At the r²SCAN level, Zr36AuGe17N18 (P-6m2) shows an average volume per atom of 15.9 Å^3/atom. At the r2SCAN+rVV10 level, half-Heusler MgNiSb shows a theoretical density of 6.26 g/cm3, a cohesive energy of 3.61 eV per atom and a total density of states (TDOS) at E_F of 0.469 per eV per atom. According to r²SCAN, La3Ru8B6(111) surface (Fmmm, No. 69) has a specific surface energy of 1.91 J/m2. At the r²SCAN level, Sr2NiGa (Amm2, No. 38) shows a shear elastic modulus of 13 GPa and an elastic modulus of 35 GPa. According to a learned potential, Ti8C3N2 (C2/m, No. 12) (pair: C N) has a minimum ΔE_swap for one atom pair (MLIP energies and geometries, no DFT relaxation) of 0.01 eV and a machine-learned potential energy difference, lowest competing ordering minus the given structure, in cells relaxed by that potential and not by DFT (smallest cells, or any size if clearly below that structure) of -5 meV per atom. At the r2SCAN+rVV10 level, Mg2GaPN4 (Pmn2_1, No. 31) shows an average volume per atom of 10.9 Å^3/atom. At the r²SCAN level, Ti5Ge4(031) surface (Pnma, No. 62) shows a specific surface energy of 1.84 J/m2. According to HSE06, as a correction to r2SCAN+rVV10, CsAlO2(111) surface (Fd-3m, No. 227) (remark: from the mean of two faces 1.7 eV apart; about 0.7 eV less on a face of like energy) has an ionisation potential at the HSE06 level of 5.32 eV and a HSE06 electron affinity of the most stable surface of -0.90 eV.